DFT results

G₀W₀@r²SCAN, before the exciton predicts that CsTaBr2Cl4 (C2/c) has a one-shot GW bandgap before subtracting the exciton binding energy of 4.52 eV.